1. Sc₇Pd₂Te₂ (Imm2, No. 44): optB88-vdW mean density of states in a window of roughly ±0.4 eV centred on EF 1.015 states/eV per atom
2. VTe₃ (Cmcm, No. 63), external pressure of 1 GPa: TPSS mean density of states in a window of roughly ±0.2 eV centred on EF 0.495 states/eV per atom
3. MgZn2SSe2 (P3m1): GW (G0W0 from HSE06) theoretical energy gap 1.09 eV
4. CoNi₃Ge₂ (P4mm, No. 99), ε_biax = +1.6% in the (001) plane: PET-OMat-S (machine-learned potential) mean atomic volume 12.6 Å³ per atom
5. brownmillerite Sr₂Fe₂O₅ (Pbcm, No. 57), uniaxially strained by -0.8% along [010]: GGA-PBEsol mean density of states in a window of roughly ±0.4 eV centred on EF 0.443 states/eV per atom, spin polarisation of the electronic states near the Fermi level -36.33 %, maximum local spin moment 3.298 μB, E(ε) − E(0) 0.343 meV/atom, stress along the uniaxial loading direction (positive for tension) -0.953 GPa [expt.: unstrained Sr2Fe2O5 (Pnma): ordered moment = 4.5 μB (for Fe, 77 K)]
6. BaNb₂O₆ (Pmma, No. 51), ε_biax = -1.2% in the (001) plane: GGA-PBEsol hole effective mass (harmonic mean over directions) 1.791 m_0, E(ε) − E(0) 4.295 meV/atom, average in-plane stress (tensile positive) -4.026 GPa
7. Sc₆ZrSnO₂ (Cm, No. 8): GGA-PBEsol lowest ω_opt(Γ) (< 0 if imaginary) 93.99 cm^-1
8. Lu₃O₄At (P4/mmm, No. 123): mTASK theoretical minimum direct band gap 3.111 eV
9. Ga₆As₃P₂Sb (Cm, No. 8): r²SCAN mean atomic volume 23.0 Å³ per atom
10. ordered La₄BiTe₂Se₀.₅S₀.₅ (C2/m, No. 12): BEEF-vdW mean atomic volume 33.6 Å³ per atom
11. PCl₂ (P1̄, No. 2): r2SCAN+D3(BJ) me* 1.23 m_0
12. BiSb₃S₃ (R3̄m, No. 166): HSE06+D3(BJ) mean density of states in a window of roughly ±0.4 eV centred on EF 0.070 states/eV per atom
13. Ga₄NPAs₂ (Pmm2, No. 25): GFN1-xTB (tight binding) mean atomic volume 20.5 Å³ per atom
14. CuV₂O₆ (P1̄, No. 2), ε_biax = -1.6% in the (001) plane: GGA-PBEsol mean atomic volume 12.4 Å³ per atom
15. Sc₂Ni₆B (Fm3̄m, No. 225), uniaxially strained by +2.4% along [110]: HSE mean density of states in a window of roughly ±0.2 eV centred on EF 0.455 states/eV per atom, E(ε) − E(0) -3.740 meV/atom, stress along the uniaxial loading direction (positive for tension) -0.529 GPa
16. VCu3 (Pm-3m): HSE formation energy 0.05 eV atom⁻¹
17. VNb₂CN₂ (P3̄m1, No. 164), in the unit cell of TaNb₂CN₂: GGA-PBEsol theoretical energy gap 0.00 eV
18. MgTiFe₄ (F4̄3m, No. 216), ε = +1% along [111], all other strain components zero: DFT-LDA mean density of states in a window of roughly ±0.2 eV centred on EF 0.779 states/eV per atom, spin polarisation of the electronic states near the Fermi level 5.43 %, maximum local spin moment 1.368 μB, magnetocrystalline anisotropy energy E_MCA (positive favors an easy axis) -0.001 meV/atom, magnetocrystalline anisotropy energy density (positive for an easy axis) -0.012 MJ/m³, orbital part of the moment on the most strongly magnetic element 0.037 μB
19. Zr₅TaSi₄ (P4/m, No. 83), ε_biax = +2.4% in the (001) plane: BEEF-vdW mean density of states in a window of roughly ±0.2 eV centred on EF 0.656 states/eV per atom
20. GeS2 (I-42d), -1.5% uniaxial strain along [001]: LDA+SOC theoretical minimum direct band gap 2.563 eV
21. AlYAu₂ (Fm3̄m, No. 225): HSE mean atomic volume 19.6 Å³ per atom
22. WRhCoCu (F4̄3m, No. 216): PBEsol+SOC mean density of states in a window of roughly ±0.2 eV centred on EF 0.919 states/eV per atom, highest atom-resolved orbital moment mL in absolute value 0.036 μB
23. ZnSb₂SeSCl₂ (Cm, No. 8): GGA-PBEsol hole effective mass (harmonic mean over directions) 0.662 m_0, G_VRH 16.06 GPa, Young's modulus (Voigt–Reuss–Hill average) 39.52 GPa, median optical transition energy 3.910 eV, Hill-averaged Poisson ratio 0.231
24. RhCu₂Al₄ (Cmmm, No. 65): r²SCAN B0 142 GPa